{"formula": "N2 Ra1 V1", "sg": "Cmce, no. 64", "xc": "DFT (r2SCAN)", "shortest V–N distance [Å]": 1.83, "shortest Ra–N distance [Å]": 2.86}
{"formula": "NaLiPuBr6", "sg": "P-31c", "xc": "r²SCAN+rVV10", "shortest Li–Br distance [Å]": 2.74, "shortest Pu–Br distance [Å]": 2.76, "shortest Na–Br distance [Å]": 2.94}
{"formula": "CuAl(SO₄)₂Cl·14H₂O", "sg": "P1̄, no. 2", "xc": "r²SCAN+rVV10", "shortest H–O distance [Å]": 0.97, "shortest S–O distance [Å]": 1.48, "shortest Al–O distance [Å]": 1.87, "shortest Cu–O distance [Å]": 1.93, "shortest H–Cl distance [Å]": 2.05}
{"formula": "Cu2 Ga8 Ir1", "sg": "C2/m, no. 12", "xc": "DFT (r2SCAN)", "NN Ga–Ga separation [Å]": 2.43, "shortest Ir–Ga distance [Å]": 2.49, "shortest Cu–Ga distance [Å]": 2.61}
{"formula": "C₂HCuN₄O₂", "sg": "P2₁2₁2₁, no. 19", "xc": "r²SCAN+rVV10", "shortest C–H distance [Å]": 1.08, "shortest O–N distance [Å]": 1.23, "shortest C–N distance [Å]": 1.33, "shortest Cu–N distance [Å]": 1.89}
{"formula": "B2 Ir1 Mo2", "sg": "P4/mbm, no. 127", "xc": "DFT (r2SCAN)", "NN B–B separation [Å]": 1.81, "shortest Ir–B distance [Å]": 2.21, "shortest Mo–B distance [Å]": 2.44}
{"formula": "Au1 C2 N7 Sr6", "sg": "P2₁2₁2, no. 18", "xc": "DFT (r2SCAN)", "shortest C–N distance [Å]": 1.23, "shortest Au–N distance [Å]": 2.10, "shortest Sr–N distance [Å]": 2.52}
{"formula": "I1 Na6 O5 Sb1", "sg": "F4̄3m, no. 216", "xc": "DFT (r2SCAN)", "shortest Sb–O distance [Å]": 1.88, "shortest Na–O distance [Å]": 2.29, "shortest Na–I distance [Å]": 3.47}
{"formula": "Nb1 Sn1 Te2", "sg": "P6̄m2, no. 187", "xc": "r²SCAN+rVV10", "shortest Nb–Te distance [Å]": 2.77, "shortest Sn–Te distance [Å]": 3.13}
{"formula": "LaPrZr2O7", "sg": "Imma", "xc": "DFT (r2SCAN)", "shortest Zr–O distance [Å]": 2.10, "shortest La–O distance [Å]": 2.34, "shortest Pr–O distance [Å]": 2.34}
{"formula": "Fe1 Ni1 Ta4", "sg": "I422, no. 97", "xc": "DFT (r2SCAN)", "shortest Fe–Ni distance [Å]": 2.48, "shortest Ta–Fe distance [Å]": 2.60}
{"formula": "Sr2MgPt4Sn3", "sg": "P-4m2", "xc": "DFT (r2SCAN)", "shortest Pt–Sn distance [Å]": 2.64, "shortest Mg–Pt distance [Å]": 2.69, "shortest Sr–Sn distance [Å]": 3.49}
{"formula": "Ga1 La3 P1", "sg": "C2/m, no. 12", "xc": "r²SCAN+rVV10", "NN Ga–Ga separation [Å]": 2.67, "shortest La–P distance [Å]": 2.91}
{"formula": "C₆H₁₇GeN₃S₃", "sg": "P1̄, no. 2", "xc": "r²SCAN+rVV10", "shortest N–H distance [Å]": 1.04, "shortest H–C distance [Å]": 1.09, "shortest N–C distance [Å]": 1.46, "shortest Ge–S distance [Å]": 2.17}
{"formula": "Bi1 Ti1 Zr1", "sg": "Cmcm, no. 63", "xc": "DFT (r2SCAN)", "shortest Ti–Bi distance [Å]": 2.91, "shortest Zr–Ti distance [Å]": 3.02}
{"formula": "Cl8 Co1 Tl5", "sg": "I4̄m2, no. 119", "xc": "r²SCAN+U+rVV10", "shortest Co–Cl distance [Å]": 2.18, "shortest Tl–Cl distance [Å]": 2.96}
{"formula": "Ca1 Fe1 Mg30 O32", "sg": "P4/mmm, no. 123", "xc": "r²SCAN+U", "shortest Fe–O distance [Å]": 2.01, "shortest Mg–O distance [Å]": 2.01, "shortest Ca–O distance [Å]": 2.21}
{"formula": "H3 La2 N1", "sg": "C2/m, no. 12", "xc": "DFT (r2SCAN)", "shortest La–N distance [Å]": 2.38, "shortest La–H distance [Å]": 2.46}
{"formula": "Ag2 Au9 Mg1", "sg": "P4/mmm, no. 123", "xc": "DFT (r2SCAN)", "NN Au–Au separation [Å]": 2.88, "shortest Mg–Au distance [Å]": 2.88, "shortest Ag–Au distance [Å]": 2.90}
{"formula": "Al2 Au1 Pt1 Ti2", "sg": "P6̄m2, no. 187", "xc": "DFT (r2SCAN)", "shortest Au–Al distance [Å]": 2.54, "shortest Pt–Al distance [Å]": 2.54, "NN Ti–Ti separation [Å]": 2.74}
{"formula": "Br2 H6 N2 Sr1", "sg": "C2/m, no. 12", "xc": "r²SCAN+rVV10", "shortest N–H distance [Å]": 1.02, "shortest H–Br distance [Å]": 2.59, "shortest Sr–N distance [Å]": 2.64}
{"formula": "Er1 N4 Np1 Sr2", "sg": "P2/m, no. 10", "xc": "DFT (r2SCAN)", "shortest Np–N distance [Å]": 2.17, "shortest Er–N distance [Å]": 2.36, "shortest Sr–N distance [Å]": 2.61}
{"formula": "Al5 Fe1 Ru6", "sg": "Cmmm, no. 65", "xc": "DFT (r2SCAN)", "shortest Fe–Ru distance [Å]": 2.56, "shortest Ru–Al distance [Å]": 2.56}
{"formula": "Ba1 Sn3 Sr1", "sg": "Cmcm, no. 63", "xc": "DFT (r2SCAN)", "NN Sn–Sn separation [Å]": 2.86, "shortest Sr–Sn distance [Å]": 3.45, "shortest Ba–Sn distance [Å]": 3.74}
{"formula": "Hf1 Mn8 Mo3", "sg": "P3m1, no. 156", "xc": "DFT (r2SCAN)", "NN Mn–Mn separation [Å]": 2.39, "NN Mo–Mo separation [Å]": 2.74, "shortest Mo–Mn distance [Å]": 2.81, "shortest Hf–Mn distance [Å]": 2.89}
{"formula": "C₂₂H₂₆Cl₂N₆Pd", "sg": "P1̄, no. 2", "xc": "r²SCAN+rVV10", "shortest H–C distance [Å]": 1.08, "NN N–N separation [Å]": 1.32, "shortest N–C distance [Å]": 1.36, "NN C–C separation [Å]": 1.39, "shortest Pd–C distance [Å]": 2.03, "shortest Pd–Cl distance [Å]": 2.33}
{"formula": "Cl1 F2 Pb1 Rb1", "sg": "Cmcm, no. 63", "xc": "DFT (r2SCAN)", "shortest Pb–F distance [Å]": 2.34, "shortest Rb–F distance [Å]": 2.78, "shortest Rb–Cl distance [Å]": 3.33}
{"formula": "CaPuO2I", "sg": "P21/m", "xc": "r²SCAN+U", "shortest Pu–O distance [Å]": 2.18, "shortest Ca–O distance [Å]": 2.28, "shortest Ca–I distance [Å]": 3.32}
{"formula": "Au1 Ga4 Pd3", "sg": "R3, no. 146", "xc": "DFT (r2SCAN)", "shortest Pd–Ga distance [Å]": 2.55, "shortest Au–Ga distance [Å]": 2.62}
{"formula": "Eu1 Ge3 Pd1", "sg": "I4mm, no. 107", "xc": "DFT (r2SCAN)", "shortest Pd–Ge distance [Å]": 2.46, "shortest Eu–Ge distance [Å]": 3.30}
{"formula": "Ga1 Ta2 V3", "sg": "R3̄m, no. 166", "xc": "DFT (r2SCAN)", "NN V–V separation [Å]": 2.45, "shortest V–Ga distance [Å]": 2.57, "shortest Ta–Ga distance [Å]": 2.88}
{"formula": "Cs4 Po1 S1", "sg": "P4/mmm, no. 123", "xc": "r²SCAN+rVV10", "shortest Cs–S distance [Å]": 3.58, "shortest Cs–Po distance [Å]": 3.83}